{"compound": "otherwise hydrogen-covered silicon (001)-(2×1) surface", "system": "reaction Ge2H6(g) → Ge2H5* + H* (dissociative adsorption) at the two atoms of one dimer (bare Ge and bare Ge), 2.36 nm² cell", "method": "transition-state theory on HSE06-D3(BJ)//r2SCAN+rVV10", "remark": "r2SCAN+rVV10 missed its lab check on barriers", "log10 of the gas-surface reaction rate in s⁻¹ per free site at a reactant gas pressure of 1 Torr and 400 °C": 2.1, "log10 of the gas-surface reaction rate in s⁻¹ per free site at a reactant gas pressure of 1 Torr and 600 °C": 2.0, "log10 of the gas-surface reaction rate in s⁻¹ per free site at a reactant gas pressure of 1 Torr and 800 °C": 2.0, "log10 of the gas-surface reaction rate in s⁻¹ per free site at a reactant gas pressure of 1 Torr and 1000 °C": 2.1, "log10[k(400 °C)/s⁻¹], starting from the adsorbed state": 8.2, "log10[k(600 °C)/s⁻¹], starting from the adsorbed state": 9.1}
{"compound": "beta-silicon nitride", "system": "V_Si, in its lowest form at each charge", "method": "HSE", "remark": "the supercell may bias an open shell's anisotropy; not checked against measurements", "lowest eigenvalue of the elastic dipole tensor in charge state -1, with the Fermi level at the VBM (positive for lattice expansion) [eV]": -10.6, "second-largest principal value of the elastic dipole tensor P_ij at q = -1 with the Fermi level at the valence band edge (positive sign for expansion) [eV]": 0.7, "largest principal value of the elastic dipole tensor in charge state -1 with the Fermi level at the VBM (positive for lattice expansion) [eV]": 3.5}
{"compound": "bare RuAl(110)", "system": "N atom (bonded to 2 C and Ti, and to Ru of the surface; one of 2 alike) of intact adsorbed Ti(NMe2)4, coverage 1.00 per nm²", "method": "RPBE ΔSCF on r2SCAN+rVV10 geometries", "remark": "not checked against measurements", "XPS chemical shift of N 1s relative to nitrogen bonded to 2 C and Ti in gaseous tetrakis(dimethylamido)titanium, corrected by adding the adsorbate-free substrate's work function [eV]": 0.36}
{"compound": "IGZO", "space_group": "P2/m", "system": "Os_Ga, with its cations ordered, net spin 2 μB at charge +1 and 3 μB at charge 0", "method": "HSE", "remark": "a lower electronic state was found; from an extrapolated curve; such barriers missed their lab check, and real ones can be far lower", "Marcus electron-capture barrier, q = +1 [eV]": 0.19, "Marcus-theory energy barrier to hole capture, initial charge 0 [eV]": 0.55}
{"compound": "Al(CH3CH(CH2)CH3)2(acac)* dissociation into Al(CH3CH(CH2)CH3)2* and acac* on Al/Ir-terminated IrAl(110)", "system": "acac: acetylacetonate", "method": "r2SCAN+rVV10//rev-vdW-DF2", "remark": "the same calculation in rev-vdW-DF2 missed its lab check; an earlier saddle may be higher; no saddle, and the path may rise further", "proposed-path barrier height above the adsorbed initial state [eV]": 0.38, "apparent barrier along the proposed path, referenced to the gas-phase reactant [eV]": -1.90}
{"compound": "reaction cyclo[CCCHCHCH]* → CHCHCCCH* on Co/Si-terminated CoSi(100) precovered with 16.2 Si per nm²", "system": "1.17 nm² cell", "method": "optB88-vdW//rev-vdW-DF2", "remark": "the same calculation in rev-vdW-DF2 missed its lab check on clean surfaces' barriers; the surface itself rearranges; the layer rearranges into a lower form than its reference; an adsorbed state may be short-lived; the barrier may be far too high, as the path may not begin at the reactant's lowest pose; the layer is metastable", "reverse activation barrier from the adsorbed product [eV]": 1.76}
{"compound": "Gd,Ge-codoped m-ZrO2 (P21/c), 12.5% Gd and 6.25% Ge per cation site, compensating V_O on 3.12% of O sites", "system": "stress-free, one quasi-random Zr26Gd4Ge2O62 cell", "method": "r2SCAN+rVV10", "average clamped static dielectric constant": 19.3, "lowest eigenvalue of the clamped static dielectric tensor": 16.8, "intermediate principal static dielectric constant at constant strain": 19.6, "highest principal component of the static clamped-strain permittivity": 21.4}
{"compound": "zinc-blende BP", "space_group": "F-43m", "system": "Si on P's site, charge -1, no free-carrier scattering, 1e20 defects/cm³, 300 K, relaxation-time approximation", "method": "HSE06 (partly with r2SCAN force constants) + T-matrix and Boltzmann transport", "remark": "the same calculation in r2SCAN missed its lab check on dopants that give free carriers; the change in the bonds probably reaches beyond the atoms calculated", "vibrational frequency below which modes carry 50% of the phonon heat flux [THz]": 5.5, "phonon mean free path (MFP) at which cumulative κ reaches 50% of the total [nm]": 640}
{"compound": "surface reaction Al(CH3)I_ads → AlI_ads + CH3_ads over Mo(111)", "method": "harmonic transition-state theory on r2SCAN+rVV10//rev-vdW-DF2", "remark": "the same calculation in rev-vdW-DF2 missed its lab check on barriers", "log10(k_f/s⁻¹) at 200 °C": 8.7, "log10(k_f/s⁻¹) at 300 °C": 9.6, "log10(k_f/s⁻¹) at 400 °C": 10.1, "lg(k_rev/s⁻¹) at 300 °C, site-normalised, unit coverages": 8.4}
{"compound": "La-substituted wurtzite Al0.75Sc0.25N (16.7% cation-site substitution)", "system": "(0001) film at 0% biaxial strain, one quasi-random Al28Sc12La8N48 cell, single domain", "method": "r²SCAN", "remark": "the same calculation in r2SCAN+rVV10 missed its lab check", "substrate-clamped piezoelectric constant d33,f in the out-of-plane direction [pm/V]": 9.01}
{"compound": "ligand exchange between WCl5 and SiH3N(CH3)2 to give W(N(CH3)2)Cl4 and SiH3Cl in the gas phase", "method": "ωB97M-V//ωB97X-D3(BJ)", "remark": "not checked against measurements; strong spin-orbit coupling is left out", "H(TS) − H(separated reactants) at 298 K on the doublet (S = 1/2) surface [kJ/mol]": -7.6}
{"compound": "gallium arsenide", "space_group": "P63mc", "system": "four-layer ABC-stacked (cubic) inclusion on (0001), both faces together", "method": "r²SCAN", "remark": "not checked against measurements", "fault energy per unit area [mJ/m²]": -109, "unrelaxed fault energy [mJ/m²]": -105}
{"compound": "fluorinated monoclinic HfO2(001), with 7.6 bridging F per nm²", "system": "etch step HF(g) → F (on 1 Hf) + H (on 1 O) (HF splitting its H-F bond, starting over Hf and O), 1.06 nm² cell", "method": "HSE06-D3(BJ)//r2SCAN+rVV10", "remark": "not checked against measurements; the surface is metastable, as it has a lower form", "energy change from the separated reactants to the product [eV]": -1.54}
{"compound": "diamond cubic silicon", "system": "Zr_i, charge +1, spin 3/2, about Td symmetry, nucleus: Si with 4 Si at 2.35 to 2.36 Å, 6.1 Å from the atom with the most spin, mean of 24 alike", "method": "PBEsol on HSE06 geometries", "local spin population from Voronoi analysis [electrons]": 0.014}
{"compound": "otherwise hydrogen-covered Si0.75Ge0.25(001)-(2×1) surface, epitaxially strained to the Si lattice parameter (−1.0%)", "system": "reaction SiH2Cl2(g) → SiH2Cl* + Cl* (dissociative adsorption) at the two atoms of one dimer (bare Si and bare Si), 2.36 nm² cell", "method": "rev-vdW-DF2//r2SCAN+rVV10", "remark": "r2SCAN+rVV10 missed its lab check on barriers; one random arrangement of the alloy", "barrier height referenced to the adsorbed state [eV]": 0.09, "saddle-point energy relative to the separated reactants [eV]": -0.28, "reverse reaction barrier [eV]": 1.91, "overall reaction barrier, maximum energy rise from any state to a subsequent state [eV]": 0.09}
{"compound": "amorphous Al2O3 surface with an OH density of 7.2 nm⁻²", "system": "dicarbonyl(cyclopentadienyl)(ethyl)ruthenium adsorbed, 1.11 nm² cell", "method": "transition-state theory on rev-vdW-DF2//r2SCAN+rVV10", "remark": "not checked against measurements; includes a surface proton's move; one patch of a glass that a learned potential made; the slab has a lower form", "Arrhenius E_a for molecular desorption at 250 °C [eV]": 0.70, "log10 of the rate coefficient for molecular desorption in s⁻¹ at 150 °C": 10.1, "log10 of the rate coefficient for molecular desorption in s⁻¹ at 250 °C": 11.7, "log10 of the rate coefficient for molecular desorption in s⁻¹ at 350 °C": 12.8}
{"compound": "4H-SiC", "space_group": "P63mc", "system": "interstitial Fe, net spin 1 μB at charge -1 and 0 μB at charge -2", "method": "HSE", "remark": "such values missed their lab check", "luminescence band width at 0 K for capture of a hole by the defect with charge -2 [eV]": 0.38}
{"compound": "clean Rh(111)", "system": "Si atom (bonded to O and 3 C) of intact adsorbed SiMe3(OMe), coverage 1.01 per nm²", "method": "r2SCAN+rVV10", "d_Si-O [Å]": 1.70, "distance from Si to its nearest bonded C neighbour [Å]": 1.85, "longest Si–C bond length [Å]": 1.87, "height above the topmost non-hydrogen atom of the adsorbate-free surface [Å]": 3.5}
{"compound": "the reaction CH3NH* → CH3* + NH* on Ru/Si-terminated CsCl-type RuSi(110)", "method": "rev-vdW-DF2", "remark": "not checked against measurements", "reaction energy E_rxn, non-interacting separate adsorbates [eV]": -0.03}
{"compound": "c-indium oxide", "system": "Al_In, S6-symmetric In site, neutral", "method": "HSE06 (partly with r2SCAN force constants) + T-matrix and Boltzmann transport", "remark": "the same calculation in r2SCAN missed its lab check", "lattice thermal conductivity at 300 K for a defect concentration of 1 × 10¹⁷ cm⁻³ [W/mK]": 12.8, "300 K lattice thermal conductivity at a defect density of 1E18 cm-3 [W/mK]": 12.7, "κ_L at 300 K with 1 × 10¹⁹ defects/cm³ [W/mK]": 12.7, "lattice thermal conductivity κ_L (300 K, 1e20 defects/cm³) [W/mK]": 12.1, "k_L (300 K, defect conc. 1e21 cm⁻³) [W/mK]": 9.30}
{"compound": "SiCl2CH2CHCH2 adsorbed on Si-terminated MnP-type RhSi(011) (axes b < a < c)", "method": "RPBE//rev-vdW-DF2", "remark": "the same calculation in rev-vdW-DF2 missed its lab check; some starts fell apart, so it may be short-lived", "reaction energy of formation from gaseous CH4, SiH4, HCl and H2 [eV]": 1.47}
{"compound": "vanadium trialuminide(001) slab", "space_group": "I4/mmm", "system": "outer planes as cut: Al2/AlV/Al2/AlV at depths of 0.0/2.1/4.1/6.2 Å, axes: 3.8 × 3.8 × 8.3 Å", "method": "RPBE//rev-vdW-DF2", "remark": "not checked against measurements", "E_surf (at mid-range chemical potentials) [J/m^2]": 1.68}
{"compound": "β-molybdenum disilicide", "system": "Te_Si", "method": "r²SCAN", "remark": "may be far off, from a poor partition", "Bader charge of the Te atom in charge state +2 [e]": -0.30}
{"compound": "clean c-TaN(100) with a distorted structure", "system": "surface Ta atom (bonded to 5 N, and to C of the adsorbate; 0.6 Å below the adsorbate-free surface's top heavy atom; one of 3 alike) beside intact adsorbed aniline, coverage 0.65 per nm²", "method": "PBEsol ΔSCF on r2SCAN+rVV10 geometries", "remark": "its lab check passed, but had no case like this; the thin slab distorts; the surface is metastable, as it has a lower form; the slab is probably too thin, so it may be 0.4 eV off", "Ta 4f7/2 binding energy shift relative to the substrate peak [eV]": -0.21}